First-principles data

| formula | symmetry | case | method | remark | result |
|---|---|---|---|---|---|
| interstitially incorporated Rh in amorphous Si2N2O | - | charge state +1, EF at midgap, averaged over the lowest-energy site of each cell | DD-PBE0 on r²SCAN geometries | not checked against measurements; a learned potential made the glass; the guest binds to a flaw of the glass in some cells | E_sol vs. isolated Rh atom -1.88 eV |
| WC (tungsten carbide) | P-6m2, hexagonal | S at a vacancy trap on the C sublattice, S neighbouring 6 W and 8 C, vacancy creation included, S from H2S precursor giving off H2, C removed to its elemental phase | r2SCAN meta-GGA | not checked against measurements | E_sol (no ZPE) 1.03 eV; solution energy E_sol including zero-point energy 0.99 eV |